First-principles data

| crystal | space group | system | functional | remark | result |
|---|---|---|---|---|---|
| Ge at the Σ3 (112)[1-10] symmetric tilt grain boundary in fcc Cu | - | substituting on the most open Cu site, one solute atom per 0.63 nm² | r2SCAN meta-GGA | this method missed its lab check | dopant or impurity segregation energy, bulk Cu substitutional site as zero (negative if trapped) -0.07 eV |
| reaction H₃PO₄ + ZrF₃(OSi(OH)₃) → ZrF₃(OP(O)(OH)₂) + Si(OH)₄ in aqueous solution | - | undissociated molecules at 1 mol/L in pure water, no explicit solvent | ωB97M-V/C-PCM//B3LYP-D4 | checked against only a few measurements | change in Gibbs energy on reaction at 25 °C 5.6 kJ mol⁻¹ |
| zircon-type hafnium silicate | - | hydrogen–phosphorus defect pair (Hᵢ–P_Si), charge -1, spin 1/2, about C1 symmetry, nucleus: O with 1 P at 1.73 Å and 2 Hf at 2.09 to 2.12 Å, 1.73 Å from the atom with the most spin | HSE06 hybrid DFT | this charge is never the stable one | oxygen-17 hyperfine interaction tensor eigenvalue closest to zero -61.2 MHz; ¹⁷O principal hyperfine coupling constant (middle by magnitude) -61.7 MHz; oxygen-17 hyperfine interaction tensor eigenvalue farthest from zero -101 MHz; core spin-polarisation contribution to A_iso(¹⁷O) 9.56 MHz |
| TaN | P-6m2 | I migration by the interstitial mechanism, at rest I takes a site of N and pushes that atom out, at the highest saddle for diffusion within the (001) plane, I next to 4 N and 4 Ta, host N/Ta displaced off the lattice sites | r2SCAN meta-GGA | rough, from a coarse k-mesh | relaxation volume 34.3 Å³ |
| SiF₄ on unpassivated, bare Ta(110) | - | coverage 0.81 per nm², intact | vdW-DF2 | the same calculation in r2SCAN+rVV10 missed its lab check; at best metastable, as a reacted form is lower in r2SCAN+rVV10 | adsorption energy, negative when adsorption is favourable -0.36 eV |
| Ge(100)-(2×1), OH + H on every dimer, non-alternating (all OH on the same side of the dimer row) | - | reaction O-H* + SiCl4 → O-SiCl3* + HCl (first ligand exchange), 1.28 nm² cell | transition-state theory on RPBE//r²SCAN+rVV10 | r2SCAN+rVV10 missed its lab check on barriers; this method's largest rise lies between other states | log rate (base 10, s⁻¹ per free site) with the gas at 1 Torr as the initial state, at 100 °C -13.9; log rate (base 10, s⁻¹ per free site) with the gas at 1 Torr as the initial state, at 200 °C -10.7; log rate (base 10, s⁻¹ per free site) with the gas at 1 Torr as the initial state, at 300 °C -8.7; log rate (base 10, s⁻¹ per free site) with the gas at 1 Torr as the initial state, at 400 °C -7.2 |
| monoclinic HfO2 | P21/c | Ca on Hf's site next to a vacancy of O, charge +1, spin 1/2, on the O site with 3 Hf at a mean 2.08 Å, about C1 symmetry, nucleus: Hf with 7 O at 2.02 to 2.24 Å, 2.12 Å from the atom with the most spin | DD-PBE0 on HSE06 geometries | this charge is never the stable one; the isotropic part lacks core polarization | ¹⁷⁷Hf Fermi contact hyperfine interaction -17.9 MHz; dipolar ¹⁷⁷Hf hyperfine coupling constant T (A∥ = a_iso + 2T) -0.58 MHz |
| polar orthorhombic (Pca21) Hf0.5Zr0.5O2 with Ba on 6.25% of the cation sites and compensating vacancies on 3.12% of the O sites | - | (001) film at -2% biaxial strain, one quasi-random Hf15Zr15Ba2O62 cell, uniform polarization reversal with oxygen crossing the cation planes, through Pbcm | r²SCAN+rVV10 | this method missed its lab check; real films switch at far lower fields | intrinsic coercive field from the maximum slope of the switching path, forward 16.3 MV/cm; intrinsic Ec from the steepest slope of the path (backward) 17.2 MV/cm |
| t-phase HfO₂ (space group P42/nmc) with 6.25 cation% Sc and 6.25 cation% V | - | stress-free, one quasi-random Hf28Sc2V2O64 cell | r²SCAN+rVV10 | not checked against measurements; the tetragonal cell is distorted, and is tetragonal only on average | smallest pseudocubic lattice constant 5.041 Å; intermediate pseudocubic lattice constant 5.054 Å; maximum pseudocubic lattice parameter 5.180 Å |
| amorphous oxide with a metal composition of In:Ga:Zn = 4:2:3 | - | In atom (bonded to 6 O; 3.86 Å from the defect) at an O vacancy holding one H (charge -1; as H on metal; the missing O was bonded to 1 In, 1 Ga and 1 Zn; nearest metals Ga at 1.8 Å, Zn at 2.5 Å, In at 2.6 Å, Zn at 3.0 Å and In at 3.5 Å) | r2SCAN meta-GGA | not checked against measurements; a learned potential made the glass; it may ionize in a larger cell; metals trap two of the electrons, and in HSE06 such forms are almost never as stable as charge +1; without the cell's charged background, about 0.2 eV higher per unit of positive charge; with the core hole its sign may differ | initial-state chemical shift of the In 1s binding energy from its mean in the defect-free film -0.20 eV; In 1s binding energy shift in the initial-state approximation, relative to the same atom without the defect 0.03 eV |
| reaction Co(EtCp)2(g) + 28/3 O3(g) → Co(s) + 14 CO2(g) + 9 H2(g) | - | - | r²SCAN+rVV10//rev-vdW-DF2 | this method missed its lab check, putting depositions too far uphill | ΔE_rxn (electronic) -70.16 eV; reaction Gibbs energy at 200 °C with all gaseous species at partial pressures of 1 bar -78.86 eV; reaction Gibbs energy at 300 °C with all gaseous species at partial pressures of 1 bar -80.42 eV; reaction Gibbs energy at 400 °C with all gaseous species at partial pressures of 1 bar -81.99 eV |
| reaction Pt(CH₃)₂(CO)₂(g) + HCHO(g) → Pt(s) + 3 CO(g) + 2 CH₄(g) | - | - | ωB97M-V with measured sublimation enthalpies | this method missed its lab check | reaction enthalpy at 298 K -1.80 eV |
| H₃PO₄-facilitated reaction of water with SiH₃-H that breaks the Si–H bond in aqueous solution | - | 3 further explicit waters, etchant at 1 mol/L, direct path with no adduct | ωB97M-V/SMD//B3LYP-D4 | this method missed its lab check | Δ‡G at 25 °C (greatest increase from the reactants or any preceding local minimum) 130.3 kJ mol⁻¹; base-10 logarithm of the per-bond Eyring rate in s⁻¹ at 25 °C and an etchant concentration of 1 mol L⁻¹ -10.0; log_10 of the second-order transition-state theory rate constant per bond in M⁻¹ s⁻¹ (25 °C, dilute limit) -10.0 |
| bixbyite In2O3 | Ia-3 | N on O's site next to Zn on In's site, charge +2, spin 1, on the In site with 6 O at a mean 2.19 Å, about C1 symmetry | PBEsol on HSE06 geometries | - | N↑ − N↓ summed over all In atoms 0.07 electrons; N↑ − N↓ summed over all N atoms 1.11 electrons; N↑ − N↓ summed over all O atoms 0.77 electrons; N↑ − N↓ summed over all Zn atoms 0.04 electrons |
| α-quartz SiO2 | P3221 | Hf on Si's site next to Hf on Si's site, charge -1, spin 1/2, about C1 symmetry, nucleus: O with 1 Si at 1.58 Å and 1 Hf at 1.95 Å, 3.7 Å from the atom with the most spin | DD-PBE0 on HSE06 geometries | - | a_iso(¹⁷O) -27.6 MHz; axial component of the ¹⁷O hyperfine tensor, (A∥ − A_iso)/2 -3.14 MHz; ¹⁷O quadrupole coupling constant -3.09 MHz; site spin magnetisation (Voronoi-cell integration) 0.070 electrons |
| near-interfacial V_O in an amorphous HfO₂/Al₂O₃ bilayer, both layers amorphous | - | 5.5 Å into the amorphous HfO2 from interface 1, at a site bonded to 3 Hf | HSE06 hybrid DFT | one site in one model | total spin moment in charge state +1 1 Bohr magnetons; d_min(Hf–Hf) across the vacancy, q = +1 3.69 Å; Hirshfeld spin population of the most spin-polarized atom, Hf, charge state +1 0.50 Bohr magnetons |